Calculated properties

Compound	Symmetry	System	Theory	Remark	on-site IFC of Pb (softest axis) [eV/Å²]	on-site force constant of Pb along the intermediate principal axis [eV/Å²]	on-site force constant of Pb along the stiffest direction [eV/Å²]
ZnInGaO₄ (IGZO)	#160	Pb atom occupying a Zn lattice site, ordered model, q = +2	GGA-PBEsol	its small supercell probably lowers the symmetry	21.4	21.5	23.5